According to DFT-r2SCAN, Hg6S3Se2Te (P3m1) (on the lattice of Cd6S3Se2Te) has a minimum optical phonon frequency ω_min at the Γ point (imaginary modes negative) of 10.15 cm⁻¹.
At the DFT-r2SCAN level, tetragonal Ca2RhGaN (No. 123) shows a minimum optical phonon frequency ω_min at the Γ point (imaginary modes negative) of 23.93 cm⁻¹.
At the DFT-HSE06 level, trigonal CaLaPtCu (No. 156) shows a minimum optical phonon frequency ω_min at the Γ point (imaginary modes negative) of 72.78 cm⁻¹.
At the DFT-HSE06 level, hexagonal LiCaScF6 (No. 174) shows a minimum optical phonon frequency ω_min at the Γ point (imaginary modes negative) of -118.1 cm⁻¹.
According to DFT-PBEsol, monoclinic Ga2BN2Sb (No. 8) has a minimum optical phonon frequency ω_min at the Γ point (imaginary modes negative) of 32.08 cm⁻¹.
According to DFT-PBEsol, rhombohedral Sc2SbTe (No. 160) has a minimum optical phonon frequency ω_min at the Γ point (imaginary modes negative) of 108.0 cm⁻¹, a phonon-limited in-plane resistivity ρab at room temperature of 37.02 μΩ cm, a phonon-limited electrical resistivity ρc at room temperature of 100.6 μΩ cm, an electron-phonon coupling constant λ of 0.304 and an electronic mean free path at room temperature of 4.591 nm.
At the DFT-PBEsol level, monoclinic Ba2SrPbSe4 (No. 10) (under biaxial strain of +2.25% in the (001) plane) shows a minimum optical phonon frequency ω_min at the Γ point (imaginary modes negative) of 34.76 cm⁻¹, an average high-frequency dielectric constant of 6.863 and a n∞ (orientational average) of 2.620.
According to DFT-PBEsol, tetragonal CsZnTlF4 (No. 107) has a minimum optical phonon frequency ω_min at the Γ point (imaginary modes negative) of 32.50 cm⁻¹, an average high-frequency dielectric constant of 2.968, a n∞ (orientational average) of 1.723 and a birefringence Δn (ne − no) of -0.045.
At the optPBE-vdW level, orthorhombic PH2F3 (No. 63) (at a pressure of 2 GPa) shows a minimum optical phonon frequency ω_min at the Γ point (imaginary modes negative) of -46.20 cm⁻¹.
At the r2SCAN+D3(BJ)-ATM level, rhombohedral MgZn3STe3 (No. 160) shows a minimum optical phonon frequency ω_min at the Γ point (imaginary modes negative) of 58.40 cm⁻¹, an average high-frequency dielectric constant of 6.626 and a n∞ (orientational average) of 2.574.
According to DFT-PBEsol, orthorhombic MgTiCu4 (No. 65) (keeping the MgTiAu4 lattice) has a minimum optical phonon frequency ω_min at the Γ point (imaginary modes negative) of 21.93 cm⁻¹.
At the EAM (force field) level, C11b Zr2Pd shows a minimum optical phonon frequency ω_min at the Γ point (imaginary modes negative) of 144.4 cm⁻¹.
At the DFT-PBEsol level, orthorhombic CsInBr3 (No. 44) (-4.5% biaxial strain in (001), no Poisson relaxation) shows a minimum optical phonon frequency ω_min at the Γ point (imaginary modes negative) of 19.56 cm⁻¹, an average high-frequency dielectric constant of 3.329 and a n∞ (orientational average) of 1.824.
According to PET-OMAD-S (machine-learned potential), AgSnSb (F-43m) has a minimum optical phonon frequency ω_min at the Γ point (imaginary modes negative) of 72.41 cm⁻¹.
According to DFT (LDA), chalcopyrite ZnSnAs2 (No. 122) (under biaxial strain of -0.5% in the (001) plane) has a minimum optical phonon frequency ω_min at the Γ point (imaginary modes negative) of 63.73 cm⁻¹.
At the DFT-PBEsol level, tetragonal Mg2CdO3 (No. 139) shows a minimum optical phonon frequency ω_min at the Γ point (imaginary modes negative) of 131.9 cm⁻¹, a κl,avg (300 K) of 5.805 W m-1 K-1, a κph(300 K) perpendicular to the c axis of 6.913 W m-1 K-1 and a κl,avg (300 K, no isotope scattering) of 5.876 W m-1 K-1.
At the DFT-PBEsol level, monoclinic VZn (No. 11) shows a minimum optical phonon frequency ω_min at the Γ point (imaginary modes negative) of 118.6 cm⁻¹, an electron-phonon coupling constant λ of 0.462 and an electronic mean free path at room temperature of 3.535 nm.
At the DFT-PBEsol level, trigonal K3H2F (No. 164) shows a minimum optical phonon frequency ω_min at the Γ point (imaginary modes negative) of 73.72 cm⁻¹, an average high-frequency dielectric constant of 2.542, a n∞ (orientational average) of 1.594 and a birefringence Δn (ne − no) of -0.018.
According to optB88-vdW, trigonal GeHf2Te3 (No. 164) has a minimum optical phonon frequency ω_min at the Γ point (imaginary modes negative) of -26.00 cm⁻¹.
According to DFT-r2SCAN, trigonal Sc3Al2GaN6 (No. 156) has a minimum optical phonon frequency ω_min at the Γ point (imaginary modes negative) of 79.10 cm⁻¹, a κl,avg (300 K) of 42.34 W m-1 K-1, a κph(300 K) perpendicular to the c axis of 52.67 W m-1 K-1 and a κl,avg (300 K, no isotope scattering) of 42.76 W m-1 K-1.
According to PET-OMAD-S (machine-learned potential), rhombohedral In4BPSb4 (No. 160) has a minimum optical phonon frequency ω_min at the Γ point (imaginary modes negative) of 23.69 cm⁻¹.
At the SevenNet-l3i5 (machine-learned potential) level, rhombohedral Ti6WMoC4 (No. 160) shows a minimum optical phonon frequency ω_min at the Γ point (imaginary modes negative) of 141.0 cm⁻¹.
At the PET-OMAD-S (machine-learned potential) level, WC-type MoP (+3.6% [11-20]/[0001] shear strain) shows a minimum optical phonon frequency ω_min at the Γ point (imaginary modes negative) of 369.3 cm⁻¹.
At the DFT-r2SCAN level, Cd2OTe (I-42d) (+3% biaxial strain in the (001) plane, other dimensions held) shows a minimum optical phonon frequency ω_min at the Γ point (imaginary modes negative) of 47.98 cm⁻¹.
According to DFT-PBEsol, trigonal GeSi2 (No. 164) (under biaxial strain of -1.5% in the (0001) plane) has a minimum optical phonon frequency ω_min at the Γ point (imaginary modes negative) of 73.17 cm⁻¹, a κl,avg (300 K) of 64.43 W m-1 K-1, a κph(300 K) perpendicular to the c axis of 70.03 W m-1 K-1, a lattice thermal conductivity parallel to c (300 K) of 53.22 W m-1 K-1 and a κl,avg (300 K, no isotope scattering) of 73.69 W m-1 K-1.
According to r2SCAN+D3(BJ), trigonal ZrSnPtS6 (No. 156) (+0.75% [11-20]/[1-100] shear strain) has a minimum optical phonon frequency ω_min at the Γ point (imaginary modes negative) of 24.51 cm⁻¹.
At the AM05 level, tetragonal PbGe2Si5 (No. 121) shows a minimum optical phonon frequency ω_min at the Γ point (imaginary modes negative) of 70.03 cm⁻¹.
At the DFT-r2SCAN level, GaAl3SbAs3 (R3m) shows a minimum optical phonon frequency ω_min at the Γ point (imaginary modes negative) of 48.05 cm⁻¹.
At the SevenNet-0 (machine-learned potential) level, monoclinic Ag2ZnGeSe2Te2 (No. 5) shows a minimum optical phonon frequency ω_min at the Γ point (imaginary modes negative) of 27.75 cm⁻¹.
At the DFT-PBEsol level, trigonal Rb2LiAlF6 (No. 164) (under biaxial strain of -2% in the (11-20) plane) shows a minimum optical phonon frequency ω_min at the Γ point (imaginary modes negative) of 45.49 cm⁻¹.
At the DFT-PBEsol level, orthorhombic InAl3AsSb3 (No. 38) shows a minimum optical phonon frequency ω_min at the Γ point (imaginary modes negative) of 42.75 cm⁻¹, a κl,avg (300 K) of 17.46 W m-1 K-1 and a κl,avg (300 K, no isotope scattering) of 17.63 W m-1 K-1.
According to DFT-PBEsol, Sr4ZnAu (P4/mmm) has a minimum optical phonon frequency ω_min at the Γ point (imaginary modes negative) of 28.51 cm⁻¹.